DFT results

dissociation of an isolated PF₂ molecule into PF and F⁻ upon capture of a free electron
functional: r²SCAN-D4//ωB97X-D3(BJ)
remark: not checked against measurements
reaction threshold energy from thermochemistry at 0 K: 1.82 eV